Simulation summary

strontium manganese vanadium oxide (SrMn3V4O12) in C2/m, No. 12; PBE+U; largest spin moment on one atom: 4.540 μB
Rb2Pd3CrO6 in R-3m; r²SCAN; largest spin moment on one atom: 2.770 μB
barium iron indium oxide (Ba2FeIn2O6) in C2/m, No. 12; PBE+U; largest spin moment on one atom: 3.600 μB
sodium manganese vanadium fluoride (NaMnVF6) in P42nm, No. 102, -0.5% (001) biaxial strain; r²SCAN; largest spin moment on one atom: 4.600 μB; energy relative to the unstrained cell: 0.386 meV/atom; mean in-plane stress, positive in tension: -0.626 GPa